ordered KAlSe0.5S1.5 (No. 1) by GGA-PBEsol -> calculated band gap 3.17 eV
corundum-type Mg4Ta2O9 (P-3c1) by SCAN -> calculated band gap 4.80 eV
(100)-oriented TlHF2 surface (No. 140), 14.6 Å slab by HSE -> calculated band gap 4.93 eV
Pd5Sn2 (Ibam), (110) surface, 11.5 Å film by GGA-PBEsol -> calculated band gap 0.00 eV
ordered Ge0.5Si0.5O2 (No. 14) by HSE06@PBE -> calculated band gap 5.10 eV
CoRu5Ni6Cu3 (P31m) by PBEsol+DMFT -> calculated band gap 0.00 eV
Mn2GeI6 (No. 162), sheet, 1-layer slab by HSEsol (remark: not the ground state) -> calculated band gap 3.51 eV
SnS2 (No. 166), sheet, 1-layer slab by HSE06+D3 -> calculated band gap 2.54 eV [lab value: SnS2 (P-3m1): band gap = 2.27 eV (monolayer)]
Ba2CuF6 (No. 64) by r²SCAN -> calculated band gap 1.50 eV
(001)-oriented Mg2Rh surface (No. 63), 13.4 Å slab by vdW-DF3-opt1 -> calculated band gap 0.00 eV
Ti2VMoC4 (R3m), (11-20) surface, 4.5 Å film by r²SCAN -> calculated band gap 0.00 eV
TaNi6Cu5 (P2/m), (001) surface, 12.2 Å film by HSE -> calculated band gap 0.00 eV